DFT results

Mn2Co3Ge (Cmmm, orthorhombic) was studied in DFT (r2SCAN), where its shortest Co–Ge distance equals 2.41 Å and its shortest Mn–Co distance equals 2.46 Å.

Mn2FeIr (I-4m2, tetragonal) was studied in DFT (r2SCAN), where its bulk modulus B_0 equals 157 GPa.

CaSn3S4 (Cmmm, orthorhombic) was studied in DFT (r2SCAN), where its cell volume per atom equals 24.4 A^3/atom.

CaSnGe (P3m1) was studied in DFT (r2SCAN), where its onset of interband transitions equals 0.53 eV, its percentage of solar radiation absorbed by an opaque slab equals 54 %, its T_lum (film thickness 10 nm) equals 18 %, its width of the hyperbolic region equals 0.00 eV and its mean imaginary dielectric constant ε₂ due to interband transitions at wavelengths of 800 to 2500 nm equals 6.8.

CoIr2 (Immm, orthorhombic) was studied in DFT (r2SCAN), where its mean Bader charge on cobalt atoms equals 0.46 e and its mean Bader charge on iridium atoms equals -0.23 e.

Within r²SCAN+rVV10, K2NpTe3 (C2/m, monoclinic) is found to have a largest sphere-integrated spin magnetic moment of 3.30 Bohr magnetons.

Rb3(AsF6)Cl2 (C2/m, monoclinic) was studied in hybrid DFT (HSE06), where its theoretical E_g (direct) equals 4.96 eV and its theoretical band gap in the presence of spin-orbit coupling equals 4.95 eV.

Within DFT (r2SCAN), Ag2Cr2AsS6 (C2/m, monoclinic) is found to have a conduction-band effective mass of 4.50 m_e.

Mg8RuAg2 (C2/m) was studied in DFT (r2SCAN), where its real relative permittivity (n² − k²) at 633 nm equals -12 and its imaginary dielectric function ε_2(633 nm) equals 20.

Within DFT (r2SCAN), TiV4Si3 (I4/mcm) is found to have a cell volume per atom of 13.4 A^3/atom.

Y3AuC2 (P63/mmc) was studied in hybrid DFT (HSE06), where its theoretical energy gap equals 0.07 eV.

Within r²SCAN+U+rVV10, Ga2VBr2Cl6 (P-3, trigonal) is found to have a paramagnetic Curie temperature θ_p of -5.1 K.